Computed values

| Compound | Space group | System | Theory | Remark | Result | observed |
|---|---|---|---|---|---|---|
| BaSrRu₂O₆ | Imm2 | - | PW91 | - | calculated VBM–CBM gap 0.0 eV | - |
| CuPt-ordered GaAlAs₂ | - | - | GGA-PBE | - | a 4.061 Å; c lattice constant 19.89 Å; ρ_calc 4.325 g/cm^3; average nearest-neighbor distance ⟨d_NN⟩ 2.484 Å | - |
| Ge₂NbAsTe₅ | P3m1 | - | HSEsol | - | calculated VBM–CBM gap 0.0 eV | - |
| CoFe | P4/nmm | - | GGA-PBEsol | - | enthalpy of formation 0.1 eV atom⁻¹ | - |
| α-zinc sulphate | - | uniaxially strained by +1.6% along [010], zero transverse strain | GGA-PBEsol | - | average nearest-neighbor distance ⟨d_NN⟩ 1.567 Å; d_min(S–first shell) 1.476 Å; largest S–ligand distance in the first coordination shell 1.515 Å | - |
| ZnS | P63/mmc | - | rev-vdW-DF2 | - | calculated lowest direct bandgap 1.608 eV | ZnS (β, F-43m): band gap 3.66 eV |
| Li₄AgCuSb₂ | R3m | - | PET-OMat-S (machine-learned potential) | - | enthalpy of formation -0.4 eV atom⁻¹ | - |
| MgZrAgTl | F4̄3m | - | r2SCAN meta-GGA | without LO-TO splitting | maximum zone-center phonon frequency (no LO-TO splitting) 205 cm^-1 | - |
| Hg₂SSe | R3m | - | HSE06 hybrid DFT | - | calculated VBM–CBM gap 0.0 eV | - |
| SnGeSe2 | - | sheet | HSE06 hybrid DFT | doubtful: the k-points may have missed a band edge, or a crossing of bands | ionization potential (IP) 4.4 eV | - |
| LaYAl₂O₆ | I4̄2m | ε_[001] = -4.5%, uniaxial | r2SCAN meta-GGA | - | total energy per atom referenced to zero strain 22.64 meV per atom; uniaxial stress (tension positive) -15.85 GPa | - |
| W₃MoO₁₂ | Cm | - | PET-OMat-S (machine-learned potential) | - | V/N 14 Å³/atom | - |
| CdMnTe₂ | Cmmm | +2% biaxial (100) strain at constant perpendicular cell length | GGA-PBE | - | net magnetic moment μ 0.0 μB per atom | - |
| Ti₄CN | I4̄m2 | - | r2SCAN meta-GGA | - | calculated VBM–CBM gap 0.0 eV | - |
| SnGeSi₂O₈ | P3m1 | - | SCAN | - | electron effective mass 0.60 mₑ | - |
| calcium nitride hydride (Ca₂NH) | P3̄m1 | - | PW91 | without LO-TO splitting | maximum zone-center phonon frequency (no LO-TO splitting) 760 cm^-1 | - |